Computed values

[r2SCAN+U] FePdPt2O6 (Cmmm): C44 = 33.6 GPa, C55 = 64.3 GPa, C66 = 110 GPa
[r2SCAN+U] LiFe(SO4)(OH) (P2_1/c, monoclinic): B/G = 1.78, longitudinal acoustic velocity = 5.57 km/s, v_t = 3.15 km/s, average sound velocity = 3.51 km/s, Debye characteristic temperature = 481 K, κ_ph,min = 1.4 W m⁻¹ K⁻¹
[r2SCAN+rVV10] KGaI4 (P2_1/c, monoclinic): CBM effective mass = 1.60 m0
[r2SCAN] IrPdZnIn (F-43m): 5d orbital population per Ir atom (occupied states) = 8.4, normalized first moment of the occupied Ir 5d projected density of states about E_F = -2.51 eV, 4d orbital population per Pd atom (occupied states) = 9.4, normalized first moment of the occupied Pd 4d projected density of states about E_F = -3.46 eV, 3d orbital population per Zn atom (occupied states) = 10, normalized first moment of the occupied Zn 3d projected density of states about E_F = -7.47 eV